crystal  symmetry  functional  remark  result
ZrRuNiIn  F-43m  MACE-MPA-0 (machine-learned potential)  without LO-TO splitting  ω_max(Γ) 175 cm^-1
zirconium niobium tin telluride (ZrNbSn2Te8)  Pm, monoclinic  rev-vdW-DF2  -  mean atomic volume 31 Å³ per atom